crystal  symmetry  functional  remark  magnetization M [μB/atom]
hexagonal ThNi2 intermetallic  P6/mmm  r2SCAN  -  0.00
orthorhombic nickel platinum boride (NiPt2B)  Pnma  r2SCAN  the magnetic order is undecided  0.14
monoclinic sodium scandium hafnium sulfide (NaScHf2S6)  C2/m  r2SCAN  -  0.00
MnGeO4  Cmmm  r2SCAN  -  0.00
orthorhombic barium thorium aluminum phosphide (BaThAlP3)  Pnma  r2SCAN  -  0.00
BaBeO2  I-42d  r2SCAN  -  0.00
orthorhombic VNi3 intermetallic  Pmmn  r2SCAN  -  0.00
ScWC2  P63/mmc  r2SCAN  -  0.00